Simulation summary

ordered Mg₁.₅Zn₀.₅GaPN₄ [P1] / DFT-HSE06 / electron effective mass: 0.32 mₑ
NbCoNi₂Al₄ [P4/mmm] / DFT-HSE06 (remark: doubtful: it includes the strain energy of another functional's geometry) / ΔEf: -0.53 eV atom⁻¹
Cd3SeTe2 [P-3m1] / rev-vdW-DF2 / density of states within about 0.2 eV of the Fermi energy: 0.423 states/eV per atom / Hill shear modulus: 22.25 GPa / Young's modulus (Voigt–Reuss–Hill average): 58.77 GPa / Poisson's ratio (Voigt–Reuss–Hill average): 0.321 / polycrystalline longitudinal elastic wave velocity vl: 3.463 km/s / polycrystalline transverse sound velocity: 1.778 km/s
NbMoSe₄ [Amm2] / GFN1-xTB (tight binding) (remark: doubtful: it relaxed to a cell whose proportions differ from the given one's by over 8%) / density of states within about 0.4 eV of the Fermi energy: 0.588 states/eV per atom / energy per atom referenced to the Pmmn atomic arrangement: 49.52 meV per atom
ZrMo₂SiC₄ [P3m1] / DFT-r2SCAN / unit cell dimension a: 3.431 Å / cell parameter along the c axis: 10.14 Å / volumetric mass density: 5.772 g/cm3 / ⟨dNN⟩: 1.985 Å
Bi3SbS3 [P21/m], +2% biaxial strain in the (100) plane / PET-MAD-S 1.6 (machine-learned potential) / volume: 31.7 A^3/atom
C40 titanium disilicide [P6₂22] / revTPSS / density of states within about 0.2 eV of the Fermi energy: 0.393 states/eV per atom
HfTa [Pm-3m], (001) biaxial strain, ε∥ = -2.25%, ε⊥ = 0 / LDA (VWN) / density of states within about 0.2 eV of the Fermi energy: 1.712 states/eV per atom / Fermi velocity averaged over the Fermi surface: 4.653 10⁵ m/s
CrCo₂Ge Heusler alloy, -1.5% (110) biaxial strain / DFT-PBEsol (remark: doubtful) / energy difference ΔE with respect to the unstrained lattice: 7.255 meV per atom
Fe3Cu [Cmcm] / DFT-PBEsol / volumetric mass density: 8.536 g/cm3 / ⟨dNN⟩: 2.428 Å / unit cell dimension a: 5.490 Å / lattice constant b: 8.117 Å / cell parameter along the c axis: 4.035 Å
Nb₁₁Ru [Immm] / DFT-r2SCAN / density of states within about 0.4 eV of the Fermi energy: 1.077 states/eV per atom
VRuCoSi₃ [Pmm2] / DFT-HSE06 / density of states within about 0.2 eV of the Fermi energy: 0.358 states/eV per atom